compound; case; method; nuclear quadrupole coupling constant (NQCC) of gallium-69 [MHz]; η_EFG; net spin within the atom's Voronoi cell [electrons]; N_s↑ − N_s↓ in the atom's PAW sphere [electrons]; PAW-sphere p spin population of the atom [electrons]; d-orbital spin population in the atom's PAW sphere [electrons]
GaN (gallium nitride); V_{Ga}–In_{Ga} complex, charge -1, spin 1, about Cs symmetry, nucleus: Ga with 4 N at 1.85 to 1.98 Å, 3.3 Å from the atom with the most spin, mean of 2 alike; DFT-HSE06; -26.1; 0.30; -0.001; -0.001; -0.001; 0.001
monoclinic gallium oxide; Li_{i}–N_{O} complex, charge +1, spin 1/2, on the O site with 3 Ga at a mean 1.87 Å, about C1 symmetry, nucleus: Ga with 5 O at 1.94 to 2.13 Å and 1 N at 1.95 Å, 1.95 Å from the atom with the most spin; DFT-HSE06; -27.6; 0.75; -0.004; -0.007; -0.007; 0.004